{"formula": "monoclinic Ga2O3", "case": "Rh_Ga defect, on the Ga site with 6 O neighbours at a mean 2.00 Å, net spin 2 μB at charge +2 and 1 μB at charge +1", "xc": "r2SCAN", "remark": "one charge would lose its carrier to a band; such energies were too low in their lab check", "Eem for electron capture at q = +2 (vertical, if radiative) [eV]": 2.50}
{"formula": "4H-SiC", "sg": "P63mc", "case": "N on C's site next to interstitial N, on the quasi-cubic site of C, net spin 1 μB at charge +1 and 0 μB at charge 0, in a metastable form at charge 0", "xc": "HISS", "remark": "it has rearranged away from the named sites; such values missed their lab check", "Eem for electron capture at q = +1 (vertical, if radiative) [eV]": 0.69, "optical ionization energy (vertical) for electron detrapping from charge 0 [eV]": 3.23, "vertical PL energy, valence band hole captured by the defect at q = 0 [eV]": 0.45, "vertical optical transition energy for hole ionization at q = +1 [eV]": 2.99}
{"formula": "monoclinic HfO2", "case": "Ti_Hf–Va_O complex, on the O site with 3 Hf neighbours at a mean 2.08 Å, net spin 0 μB at charge +2 and 1 μB at charge +1", "xc": "r2SCAN", "remark": "the host also self-traps holes; such energies were too low in their lab check", "vertical PL energy, valence band hole captured by the defect at q = +1 [eV]": 1.61, "vertical optical transition energy for hole ionization at q = +2 [eV]": 3.44}
{"formula": "C", "sg": "Fd-3m", "case": "Ge_C–Mg_C complex, net spin 0 μB at charge 0 and 1 μB at charge -1", "xc": "DD-r2SCAN", "remark": "it has rearranged away from the named sites; such values missed their lab check", "Eem for electron capture at q = 0 (vertical, if radiative) [eV]": 0.37, "optical ionization energy (vertical) for electron detrapping from charge -1 [eV]": 2.53, "vertical PL energy, valence band hole captured by the defect at q = -1 [eV]": 3.06, "vertical optical transition energy for hole ionization at q = 0 [eV]": 5.21}